Task: estimate the DFT-LDA result for Sn3S5Se (P3m1).
Answer: direction-averaged hole mass m_h (harmonic mean) 0.567 m_0

Task: estimate the DFT-LDA result for defect chalcopyrite Ga2CdSe4 ((001) in-plane biaxial strain of -1%).
Answer: direction-averaged hole mass m_h (harmonic mean) 0.281 m_0

Task: estimate the DFT (PBE) result for Sc2BiLuO6 (P4/mmm) (with the lattice vectors of LuBiAl2O6) (remark: doubtful).
Answer: direction-averaged hole mass m_h (harmonic mean) 0.779 m_0

Q: What does r2SCAN meta-GGA give for Al4As3P (P-43m)?
A: The direction-averaged hole mass m_h (harmonic mean) is 0.287 m_0, the shear modulus (VRH average) is 46.43 GPa, the E_VRH is 116.7 GPa, the c11 is 122.0 GPa and the c12 is 58.69 GPa.

Q: What does DFT (PBEsol) give for ScIn2Al3N6 (P3m1)?
A: The direction-averaged hole mass m_h (harmonic mean) is 0.580 m_0.

Task: estimate the r2SCAN meta-GGA result for Al2GaInSb4 (Cm).
Answer: direction-averaged hole mass m_h (harmonic mean) 0.133 m_0

Task: estimate the WC result for ScTaO4 (Cmmm).
Answer: direction-averaged hole mass m_h (harmonic mean) 2.015 m_0

Task: estimate the DFT-LDA result for Ti2Pb4Sb2O13 (Imm2) (remark: doubtful).
Answer: direction-averaged hole mass m_h (harmonic mean) 0.857 m_0

Q: What does DFT (PBEsol) give for Ba2ZnWO6 (Fm-3m) (+2.4% uniaxial strain along [110]) (remark: doubtful)?
A: The direction-averaged hole mass m_h (harmonic mean) is 0.770 m_0.

Q: What does r2SCAN meta-GGA give for GaInAs2 (P-4m2) (with the lattice vectors of InGaP2)?
A: The direction-averaged hole mass m_h (harmonic mean) is 0.132 m_0.

Task: estimate the PBE+D3(BJ) result for AlGaAs2 (P3m1) (under an applied pressure of 1 GPa).
Answer: direction-averaged hole mass m_h (harmonic mean) 0.180 m_0

Task: estimate the r2SCAN meta-GGA result for ZnSnO2 (P4mm) (remark: doubtful).
Answer: direction-averaged hole mass m_h (harmonic mean) 1.023 m_0

Q: What does TPSS give for InScY2N4 (Pmmm) (+4.5% shear deformation between [100] and [010])?
A: The direction-averaged hole mass m_h (harmonic mean) is 0.339 m_0, the E_strain is 10.69 meV per atom and the shear stress is 5.615 GPa.

Q: What does GLLB-SC give for a 2D sheet of InI (in-plane uniaxial ε = +1%, ⊥ shortest lattice translation) (remark: doubtful)?
A: The direction-averaged hole mass m_h (harmonic mean) is 0.427 m_0.

Task: estimate the r2SCAN meta-GGA result for perovskite ZnNaF3 ((001) in-plane biaxial strain of +1.5%) (remark: doubtful).
Answer: direction-averaged hole mass m_h (harmonic mean) 1.631 m_0

Task: estimate the PBE+D3(BJ) result for MoWS2Se2 (Pm) ((001) in-plane biaxial strain of -1.5%).
Answer: direction-averaged hole mass m_h (harmonic mean) 0.922 m_0, E_strain 7.104 meV per atom and average in-plane stress (σ_xx + σ_yy)/2 (tensile > 0) -4.044 GPa